Ca6Au2Si9 (Fmm2) by r2SCAN → E_f -0.6 eV per atom
MgNiPt4Zn4 (P-1) by r2SCAN → E_f -0.6 eV per atom